- Cu2 Ga2 S3 Se1 (C2): hybrid DFT (HSE06) maximum zone-centre vibrational frequency of the computational cell 355.0 1/cm, energy of mixing ΔE_mix (reference states: CuGaSe₂ and CuGaS₂, both in space group I4̄2d) 5.329 meV/atom
- Br5 Cl1 Pb1 Rb1 Sb1 (P1): DFT (PBEsol) maximum zone-centre vibrational frequency of the computational cell 197.7 1/cm, energy of mixing ΔE_mix (reference states: RbPbSbCl₆ and RbPbSbBr₆, both in space group P312) -0.212 meV/atom
- Ge1 Sc2 Se6 Si1 (R3): r²SCAN+D3(BJ) maximum zone-centre vibrational frequency of the computational cell 465.3 1/cm, energy of mixing ΔE_mix (reference states: ScSiSe₃ and ScGeSe₃, both in space group R3̄) -0.064 meV/atom
- Mg1 Se1 (I4̄m2): PET-OMat-S (machine-learned potential) maximum zone-centre vibrational frequency of the computational cell 295.1 1/cm
- Cu2 O3 Pb1 (P2/m): DFT (r2SCAN) maximum zone-centre vibrational frequency of the computational cell 579.0 1/cm
- Ba3SrCaO5 (Cm): DFT (r2SCAN) maximum zone-centre vibrational frequency of the computational cell 350.4 1/cm
- Sn2S3Te (C2/m): HSE06+D3(BJ) maximum zone-centre vibrational frequency of the computational cell 322.1 1/cm
- Cl3 F3 Ga1 Tl1 (P1): DFT (r2SCAN) maximum zone-centre vibrational frequency of the computational cell 525.7 1/cm, energy of mixing ΔE_mix (reference states: TlGaF₆ and TlGaCl₆, both in space group R3̄) 32.73 meV/atom
- Te1 Zn1 (I4/m): DFT (PBEsol) maximum zone-centre vibrational frequency of the computational cell 212.5 1/cm
- Sn4S3Se (C2/m): DFT (r2SCAN) maximum zone-centre vibrational frequency of the computational cell 204.2 1/cm
- Ba2 Ca1 O5 Si1 (P4̄2m): rigid-ion Morse (force field) maximum zone-centre vibrational frequency of the computational cell 893.6 1/cm
- Fe1 Gd1 Mn1 Si2 (I4̄m2): SevenNet-l3i5 (machine-learned potential) maximum zone-centre vibrational frequency of the computational cell 367.8 1/cm
- Mg1 O2 S2 Zn3 (Pmm2): SevenNet-0 (machine-learned potential) maximum zone-centre vibrational frequency of the computational cell 535.4 1/cm
- Al3 Ga1 Mg2 O8 (Cm): hybrid DFT (HSE06) maximum zone-centre vibrational frequency of the computational cell 796.1 1/cm, energy of mixing ΔE_mix (reference states: MgAl₂O₄ and MgGa₂O₄, both in space group Cmcm) 5.461 meV/atom
- ordered Sn₀.₁₂₅Ge₀.₁₂₅Si₀.₇₅ (Cm): MACE-MPA-0 (machine-learned potential) maximum zone-centre vibrational frequency of the computational cell 428.4 1/cm, energy of mixing ΔE_mix (reference states: SnSi₃ and GeSi₃, both in space group C2/m) 0.907 meV/atom
- PbGe2STe2 (Cm): DFT (PBEsol) maximum zone-centre vibrational frequency of the computational cell 202.3 1/cm
- Co1 Nb1 (Pmma): MACE-MPA-0 (machine-learned potential) maximum zone-centre vibrational frequency of the computational cell 205.5 1/cm
- Ag2 S2 Se2 Si1 Zn1 (Pc): DFT (r2SCAN) maximum zone-centre vibrational frequency of the computational cell 499.4 1/cm, energy of mixing ΔE_mix (reference states: Ag₂ZnSiS₄ and Ag₂ZnSiSe₄, both in space group Pmn21) 1.742 meV/atom
- Ba1 In1 Sb1 (Cmc2₁): DFT (r2SCAN) maximum zone-centre vibrational frequency of the computational cell 137.3 1/cm
- Ca2 Pb1 Te3 (Immm): DFT (LDA) maximum zone-centre vibrational frequency of the computational cell 201.4 1/cm
- RhAsSe (Pmn21): DFT (r2SCAN) maximum zone-centre vibrational frequency of the computational cell 282.8 1/cm
- BaLaIn4 (P6/mmm): hybrid DFT (HSE06) (remark: doubtful: it relaxed to a cell whose proportions differ from the given one's by over 8%) maximum zone-centre vibrational frequency of the computational cell 170.0 1/cm
- Bi1 Sb3 Se6 (Pmn2₁): rVV10 maximum zone-centre vibrational frequency of the computational cell 199.2 1/cm, energy of mixing ΔE_mix (reference states: Sb₂Se₃ and Bi₂Se₃, both in space group Pnma) 1.308 meV/atom
- Cd2 S1 Se1 Te1 Zn1 (Imm2): Stillinger-Weber (force field) maximum zone-centre vibrational frequency of the computational cell 407.2 1/cm, energy of mixing ΔE_mix (reference states: Cd₂ZnS₂Te and Cd₂ZnSe₂Te, both in space group I4̄m2) 4.712 meV/atom
- Mg2Au4SeS7 (P1): hybrid DFT (HSE06) maximum zone-centre vibrational frequency of the computational cell 381.5 1/cm, energy of mixing ΔE_mix (reference states: MgAu₂Se₄ and MgAu₂S₄, both in space group I41/a) 1.950 meV/atom
- ordered W₂Al₀.₂₅Ga₀.₇₅ (Immm): DFT (r2SCAN) maximum zone-centre vibrational frequency of the computational cell 337.3 1/cm, energy of mixing ΔE_mix (reference states: W₂Al and W₂Ga, both in space group I4/mmm) -0.161 meV/atom
- ZrMoS4 (Pm): GFN1-xTB (tight binding) (remark: doubtful: it relaxed to a cell whose proportions differ from the given one's by over 8%) maximum zone-centre vibrational frequency of the computational cell 348.8 1/cm
- Br3 I1 In2 K1 Na1 (Pm): hybrid DFT (HSE06) maximum zone-centre vibrational frequency of the computational cell 135.8 1/cm, energy of mixing ΔE_mix (reference states: KNaIn₂I₄ and KNaIn₂Br₄, both in space group P2/m) 1.337 meV/atom
- CsRbGeF4Br2 (I-4m2): hybrid DFT (HSE06) maximum zone-centre vibrational frequency of the computational cell 582.6 1/cm, energy of mixing ΔE_mix (reference states: Rb₂GeF₄Br₂ and Cs₂GeF₄Br₂, both in space group I4/mmm) 4.519 meV/atom
- Au4 La1 Pd6 Sr1 (Immm): hybrid DFT (HSE06) maximum zone-centre vibrational frequency of the computational cell 225.4 1/cm
- Cd1 Cl6 K1 Rb1 Sn1 (R3): hybrid DFT (HSE06) maximum zone-centre vibrational frequency of the computational cell 255.1 1/cm
- CdSnBr4 (C2/m): rVV10 maximum zone-centre vibrational frequency of the computational cell 157.2 1/cm